Simulation summary

Tb5Zn4In (space group P4/mmm) by r2SCAN (remark: 4f moments left out; the magnetic order is undecided) -> magnetization M 0.00 Bohr magnetons per atom
cubic MgPtIn (space group F-43m, #216), (111) surface by RPBE (remark: on the Mg side of (111), with the saddle 0.07 eV below the gas) -> activation barrier Ea for dissociating gaseous H2O on the surface, calculated with the RPBE functional 0.00 eV
orthorhombic Zr2CrFe3 (space group Amm2, #38) by r2SCAN -> Wulff shape elongation 1.04, flatness of the Wulff construction 1.01, ⟨γ⟩_Wulff 2.277 J/m^2, formation energy at a particle size of 5 nm 0.178 eV atom⁻¹, sphericity of the Wulff shape 0.97
tetragonal SrAg4Ga8 (space group I4/mmm, #139) by r2SCAN -> volume per atom 18.6 A^3/atom